DFT results

Q: What does DFT (r2SCAN) give for Sc2Ni3Zn4 [Fmmm]?
A: The reflectance (λ = 450 nm) is 55 %, the reflectance (λ = 550 nm) is 63 %, the reflectance (λ = 633 nm) is 67 % and the reflectance (λ = 650 nm) is 68 %.

Task: estimate the DFT (r2SCAN) result for Al12ZnMg16 [I-43m].
Answer: reflectance (λ = 450 nm) 85 %, reflectance (λ = 550 nm) 86 %, reflectance (λ = 633 nm) 84 % and reflectance (λ = 650 nm) 84 %

Q: What does DFT (r2SCAN) give for AgPt5 [P4/mmm]?
A: The reflectance (λ = 450 nm) is 68 %, the reflectance (λ = 550 nm) is 73 %, the reflectance (λ = 633 nm) is 76 % and the reflectance (λ = 650 nm) is 76 %.

Task: estimate the DFT (r2SCAN) result for Ir3RuY2Ge4 [P-4m2].
Answer: reflectance (λ = 450 nm) 46 %, reflectance (λ = 550 nm) 48 %, reflectance (λ = 633 nm) 51 % and reflectance (λ = 650 nm) 52 %

Task: estimate the DFT (r2SCAN) result for Au5Zn2In [Cmmm].
Answer: reflectance (λ = 450 nm) 70 %, reflectance (λ = 550 nm) 74 %, reflectance (λ = 633 nm) 75 % and reflectance (λ = 650 nm) 76 %

Q: What does DFT (r2SCAN) give for Zn4PtPd3La2 [P-4m2]?
A: The reflectance (λ = 450 nm) is 48 %, the reflectance (λ = 550 nm) is 57 %, the reflectance (λ = 633 nm) is 56 % and the reflectance (λ = 650 nm) is 59 %.

Q: What does DFT (r2SCAN) give for AlZnPtRh [F-43m]?
A: The reflectance (λ = 450 nm) is 42 %, the reflectance (λ = 550 nm) is 45 %, the reflectance (λ = 633 nm) is 52 % and the reflectance (λ = 650 nm) is 52 %.

Task: estimate the DFT (r2SCAN) result for IrMnZr2 [P4/mmm].
Answer: reflectance (λ = 450 nm) 46 %, reflectance (λ = 550 nm) 53 %, reflectance (λ = 633 nm) 58 % and reflectance (λ = 650 nm) 58 %

Task: estimate the DFT (r2SCAN) result for NiIrZnGa [F-43m].
Answer: reflectance (λ = 450 nm) 49 %, reflectance (λ = 550 nm) 52 %, reflectance (λ = 633 nm) 54 % and reflectance (λ = 650 nm) 54 %

Q: What does DFT (r2SCAN) give for RuPdSrO6 [P312]?
A: The reflectance (λ = 450 nm) is 25 %, the reflectance (λ = 550 nm) is 25 %, the reflectance (λ = 633 nm) is 30 % and the reflectance (λ = 650 nm) is 31 %.

Task: estimate the DFT (r2SCAN) result for Ga3CuPt4Ca2 [P-4m2].
Answer: reflectance (λ = 450 nm) 52 %, reflectance (λ = 550 nm) 62 %, reflectance (λ = 633 nm) 62 % and reflectance (λ = 650 nm) 63 %

Task: estimate the DFT (r2SCAN) result for Sn6Mg6Sr [Immm].
Answer: reflectance (λ = 450 nm) 67 %, reflectance (λ = 550 nm) 68 %, reflectance (λ = 633 nm) 64 % and reflectance (λ = 650 nm) 64 %

Task: estimate the DFT (r2SCAN) result for Be2Pd3Sr [P6/mmm].
Answer: reflectance (λ = 450 nm) 59 %, reflectance (λ = 550 nm) 60 %, reflectance (λ = 633 nm) 59 % and reflectance (λ = 650 nm) 59 %

Q: What does r2SCAN+rVV10 give for Bi2PdBa [Cmcm]?
A: The reflectance (λ = 450 nm) is 41 %, the reflectance (λ = 550 nm) is 44 %, the reflectance (λ = 633 nm) is 51 % and the reflectance (λ = 650 nm) is 52 %.

Task: estimate the DFT (r2SCAN) result for Ga4Pd7Y3 [C2/m].
Answer: reflectance (λ = 450 nm) 51 %, reflectance (λ = 550 nm) 55 %, reflectance (λ = 633 nm) 57 % and reflectance (λ = 650 nm) 58 %

Task: estimate the r2SCAN+rVV10 result for Bi5PtBa2 [I4mm].
Answer: reflectance (λ = 450 nm) 50 %, reflectance (λ = 550 nm) 56 %, reflectance (λ = 633 nm) 56 % and reflectance (λ = 650 nm) 56 %

Task: estimate the DFT (r2SCAN) result for MgSc2YC [P4/mmm].
Answer: reflectance (λ = 450 nm) 48 %, reflectance (λ = 550 nm) 49 %, reflectance (λ = 633 nm) 43 % and reflectance (λ = 650 nm) 43 %

Q: What does DFT (r2SCAN) give for Zn4Au3Cu4 [Immm]?
A: The reflectance (λ = 450 nm) is 49 %, the reflectance (λ = 550 nm) is 79 %, the reflectance (λ = 633 nm) is 87 % and the reflectance (λ = 650 nm) is 88 %.

Task: estimate the DFT (r2SCAN) result for InPdHf [P-62c].
Answer: reflectance (λ = 450 nm) 49 %, reflectance (λ = 550 nm) 57 %, reflectance (λ = 633 nm) 53 % and reflectance (λ = 650 nm) 53 %

Task: estimate the DFT (r2SCAN) result for Au2PtSc [I-4m2].
Answer: reflectance (λ = 450 nm) 51 %, reflectance (λ = 550 nm) 54 %, reflectance (λ = 633 nm) 56 % and reflectance (λ = 650 nm) 56 %

Q: What does r2SCAN+rVV10 give for Ca2As [I4/mmm]?
A: The reflectance (λ = 450 nm) is 34 %, the reflectance (λ = 550 nm) is 27 %, the reflectance (λ = 633 nm) is 28 % and the reflectance (λ = 650 nm) is 29 %.

Task: estimate the r2SCAN+rVV10 result for BaRhSb [P213].
Answer: reflectance (λ = 450 nm) 49 %, reflectance (λ = 550 nm) 50 %, reflectance (λ = 633 nm) 52 % and reflectance (λ = 650 nm) 52 %

Task: estimate the r2SCAN+rVV10 result for TiNiTe2 [Cmce].
Answer: reflectance (λ = 450 nm) 43 %, reflectance (λ = 550 nm) 43 %, reflectance (λ = 633 nm) 42 % and reflectance (λ = 650 nm) 42 %

Q: What does DFT (r2SCAN) give for Sr2Ga3Al4Ge [P-4m2]?
A: The reflectance (λ = 450 nm) is 61 %, the reflectance (λ = 550 nm) is 58 %, the reflectance (λ = 633 nm) is 55 % and the reflectance (λ = 650 nm) is 55 %.

Q: What does DFT (r2SCAN) give for AuAg3La [P21/m]?
A: The reflectance (λ = 450 nm) is 50 %, the reflectance (λ = 550 nm) is 56 %, the reflectance (λ = 633 nm) is 63 % and the reflectance (λ = 650 nm) is 64 %.

Task: estimate the DFT (r2SCAN) result for Ni4AuN [C2/c].
Answer: reflectance (λ = 450 nm) 49 %, reflectance (λ = 550 nm) 54 %, reflectance (λ = 633 nm) 56 % and reflectance (λ = 650 nm) 57 %

Q: What does DFT (r2SCAN) give for PtPd2LaGe [I4mm]?
A: The reflectance (λ = 450 nm) is 48 %, the reflectance (λ = 550 nm) is 50 %, the reflectance (λ = 633 nm) is 52 % and the reflectance (λ = 650 nm) is 52 %.

Task: estimate the DFT (r2SCAN) result for Zn13Ru [C2/m].
Answer: reflectance (λ = 450 nm) 65 %, reflectance (λ = 550 nm) 61 %, reflectance (λ = 633 nm) 61 % and reflectance (λ = 650 nm) 61 %

Q: What does DFT (r2SCAN) give for InPtSr2 [Amm2]?
A: The reflectance (λ = 450 nm) is 43 %, the reflectance (λ = 550 nm) is 45 %, the reflectance (λ = 633 nm) is 48 % and the reflectance (λ = 650 nm) is 50 %.

Q: What does DFT (r2SCAN) give for ZnRu2Hf [P4/mmm]?
A: The reflectance (λ = 450 nm) is 48 %, the reflectance (λ = 550 nm) is 43 %, the reflectance (λ = 633 nm) is 45 % and the reflectance (λ = 650 nm) is 46 %.

Task: estimate the DFT (r2SCAN) result for Zn4CuPt15 [P4/mmm].
Answer: reflectance (λ = 450 nm) 61 %, reflectance (λ = 550 nm) 66 %, reflectance (λ = 633 nm) 67 % and reflectance (λ = 650 nm) 68 %

Q: What does DFT (r2SCAN) give for Ga3CuSc2 [Fmmm]?
A: The reflectance (λ = 450 nm) is 43 %, the reflectance (λ = 550 nm) is 46 %, the reflectance (λ = 633 nm) is 49 % and the reflectance (λ = 650 nm) is 50 %.